[BEEF-vdW] AuLi₄ (I4/m): electronic density of states near the Fermi level (within about 0.2 eV) = 0.367 states/eV per atom